Calculations on monoclinic GaSiO₃ (space group #4) with r²SCAN+rVV10, without spin-orbit coupling, over all directions yield a mean electron effective mass of 2.64 m_e.

With r2SCAN, we obtain for tetragonal Li₁₀SiP₂S₁₂ (space group #105) a mean electron effective mass of 0.59 m_e.

With r2SCAN, we obtain for trigonal ScNaP₂S₆ (space group #163) a mean electron effective mass of 3.64 m_e.

Calculations on tetragonal SnZn₂S₄ (space group #82) with r2SCAN yield a mean electron effective mass of 0.26 m_e.